hexagonal Rh3Y7 (P63mc, No. 186), Lu_Y (site 1 of 3), 1 in 28 / DFT (r2SCAN) / lattice constant a 9.803 Å / lattice constant c 6.228 Å / mean distance from the doped site to its 3 nearest neighbours 2.757 Å / change in volume per atom -0.331 %
monoclinic SnCdAg2Se4 (Pm, No. 6) / hybrid DFT (HSE06) / calculated gap between filled and empty levels 0.025 eV
tetragonal ZrCaP(100) slab (P4/nmm, No. 129), 6.2 Å film / r²SCAN+SOC / density of states within about 0.2 eV of the Fermi level 0.843 states/eV per atom
Cu2SiSe3 (Cc), (010) surface, 5.8 Å film / r²SCAN+D4 (remark: doubtful) / work function 5.4 eV
rock-salt lead polonide(001) slab, 6.6 Å film / DFT-PBEsol / electron affinity 3.5 eV
orthorhombic IrY3(010) slab (Pnma, No. 62), 9.2 Å film / DFT-PBEsol / work function 2.9 eV
hexagonal AlAuNiZr (P-6m2, No. 187), neutral Au_Al, 32-atom cell, from the pure elements / PET-OMAD-S (machine-learned potential) / defect formation energy 0.9 eV
monoclinic NiPdScSi3 (C2/m, No. 12) / DFT-PBEsol / density of states within about 0.4 eV of the Fermi level 0.380 states/eV per atom
triclinic AlIn3Cu4Se8 (P1, No. 1), Ge_In (site 3 of 3), 1 in 6 / r²SCAN+D3(BJ)+SOC (remark: doubtful: it includes the strain energy of another functional's geometry) / substitution energy 1.7 eV
IrNiCu4Ag (Cm) / hybrid DFT (HSE06) / calculated band gap 0.0 eV
tetragonal CrLi2NaO4(100) slab (I-42m, No. 121), 10.0 Å film / HISS (remark: doubtful: this k-mesh is coarse for a metal) / electron affinity 4.1 eV
Pd2Ge (P31m), Cu substituting for Pd (11-fold site), 1 in 18 / r²SCAN+D3(BJ)-ATM / density of states within about 0.4 eV of the Fermi level 0.194 states/eV per atom